DFT results

When SrTa2Si4O14 in Amm2 is calculated with HSEsol, the calculated band gap is 5.42 eV.
We ran a photodiode's simulation (drift-diffusion, with HSE06's gap and carriers and r2SCAN+rVV10's spectrum) on Tl4Ge8S3 in P-3m1 (wavelength: 850, thickness: 1500, diameter: 20, bias: 2, gap: HSE06, bands: hse06) and found that its photodiode bandwidth is 11.99 GHz, its quantum efficiency at 850 nm is 98 %, its bandwidth-efficiency product is 11.76 GHz and its saturation current density is 1402.8 A/cm².